Calculated properties

Within r²SCAN, B on C's site next to Si on C's site in C (Fd-3m) (in its lowest form at each charge) is found to have a relaxation volume (charge +1, Fermi level at the valence band top) of 10.3 Å³, a relaxation volume (charge +1, Fermi level at the conduction band bottom) of 11.1 Å³, a slope of the formation energy with tensile biaxial strain in the (001) plane (charge +1, Fermi level at the valence band top) of -518 meV/%, a slope of the formation energy with tensile strain under uniaxial stress along [110] (charge +1, Fermi level at the valence band top, minimum over orientations) of -312 meV/% and a slope of the formation energy with tensile strain under uniaxial stress along [110] (charge +1, Fermi level at the valence band top, maximum over orientations) of -200 meV/%.
Within r²SCAN, Si on N's site next to a vacancy of N in β-Si3N4 (P63/m) (in its lowest form at each charge) (remark: not checked against measurements) is found to have a relaxation volume (charge 0) of 12.0 Å³, a slope of the formation energy with tensile biaxial strain in the (001) plane (charge 0) of -262 meV/%, a slope of the formation energy with tensile strain under uniaxial stress along [100] (charge 0, minimum over orientations) of -359 meV/% and a slope of the formation energy with tensile strain under uniaxial stress along [100] (charge 0, maximum over orientations) of 91 meV/%.
Within DD-r2SCAN, F on C's site next to N on C's site in 4H-SiC (P63mc) (in its lowest form at each charge) (remark: not checked against measurements) is found to have a relaxation volume (charge -1, Fermi level at the valence band top) of 6.1 Å³, a relaxation volume (charge -1, Fermi level at the conduction band bottom) of 5.6 Å³, a slope of the formation energy with tensile biaxial strain in the (001) plane (charge -1, Fermi level at the valence band top) of -12 meV/%, a slope of the formation energy with tensile strain under uniaxial stress along [100] (charge -1, Fermi level at the valence band top, minimum over orientations) of -26 meV/% and a slope of the formation energy with tensile strain under uniaxial stress along [100] (charge -1, Fermi level at the valence band top, maximum over orientations) of 24 meV/%.
Interstitial In in HfO2 (Pca21) (in the lowest form on its migration path) was studied in PBEsol (remark: a rival form or path lies close; not checked against measurements), where its relaxation volume (charge +1, Fermi level at the valence band top) equals 19.2 Å³ and its relaxation volume (charge +1, Fermi level at the conduction band bottom) equals 21.0 Å³.
Interstitial K in alpha-quartz SiO2 (P3221) (in its lowest form at each charge) was studied in HSE06 (remark: depends on the cell's size; not checked against measurements), where its relaxation volume (charge +1, Fermi level at the valence band top) equals 29.5 Å³, its relaxation volume (charge +1, Fermi level at the conduction band bottom) equals 46.3 Å³, its slope of the formation energy with tensile biaxial strain in the (001) plane (charge +1, Fermi level at the valence band top) equals -130 meV/%, its slope of the formation energy with tensile strain under uniaxial stress along [100] (charge +1, Fermi level at the valence band top, minimum over orientations) equals -77 meV/% and its slope of the formation energy with tensile strain under uniaxial stress along [100] (charge +1, Fermi level at the valence band top, maximum over orientations) equals -32 meV/%.
Within DD-r2SCAN, a pair made of a vacant Sc site and the H interstitial in cubic scandium(III) oxide (Ia-3, #206) (energetically preferred configuration in each charge state) (remark: not checked against measurements) is found to have a relaxation volume (charge 0) of 4.3 Å³, a slope of the formation energy with tensile biaxial strain in the (001) plane (charge 0, minimum over orientations) of -105 meV/%, a slope of the formation energy with tensile biaxial strain in the (001) plane (charge 0, maximum over orientations) of 16 meV/%, a slope of the formation energy with tensile strain under uniaxial stress along [110] (charge 0, minimum over orientations) of -74 meV/% and a slope of the formation energy with tensile strain under uniaxial stress along [110] (charge 0, maximum over orientations) of 71 meV/%.
Within r2SCAN (VASP), substitutional In on the Au site at the (111) intrinsic stacking fault in Au (gold) (Fm-3m, #225) is found to have a relaxation volume (far from the fault) of 3.4 Å³.
Within r²SCAN, a Ti antisite on the Si site in Ti₅Si₃ (pentatitanium trisilicide) (P6₃/mcm, #193) is found to have a relaxation volume (144-site supercell) of 5.8 Å³.
A pair made of a Li atom occupying a Ga lattice site and a N atom occupying an O lattice site in monoclinic gallia (energetically preferred configuration in each charge state) was studied in HSE06 (remark: not checked against measurements), where its relaxation volume (charge +3, Fermi level at the valence band top) equals 8.7 Å³, its relaxation volume (charge +3, Fermi level at the conduction band bottom) equals 31.0 Å³, its slope of the formation energy with tensile biaxial strain in the (001) plane (charge +3, Fermi level at the valence band top) equals -179 meV/% and its slope of the formation energy with tensile strain under uniaxial stress along [100] (charge +3, Fermi level at the valence band top) equals -55 meV/%.
A pair made of an O atom occupying a F lattice site and a vacant F site in cubic calcium fluoride (most stable configuration on the diffusion path) was studied in r²SCAN (remark: not checked against measurements), where its relaxation volume (charge 0) equals 1.2 Å³.
Within HSE06, a pair made of a substitutional As dopant and a substitutional In dopant in diamond cubic silicon (energetically preferred configuration in each charge state) is found to have a relaxation volume (charge 0) of 13.6 Å³, a slope of the formation energy with tensile biaxial strain in the (001) plane (charge 0) of -105 meV/%, a slope of the formation energy with tensile strain under uniaxial stress along [110] (charge 0, minimum over orientations) of -51 meV/% and a slope of the formation energy with tensile strain under uniaxial stress along [110] (charge 0, maximum over orientations) of -47 meV/%.
A Ti atom occupying an Al lattice site in L12 scandium trialuminide was studied in RPBE (remark: not checked against measurements), where its relaxation volume equals 6.1 Å³, its local moment on the solute equals 1.0 μB, its change in the total moment from the defect equals 1.6 μB, its slope of the formation energy with tensile biaxial strain in the (001) plane (minimum over orientations) equals -65 meV/%, its slope of the formation energy with tensile biaxial strain in the (001) plane (maximum over orientations) equals -19 meV/% and its slope of the formation energy with tensile strain under uniaxial stress along [100] (minimum over orientations) equals -45 meV/%.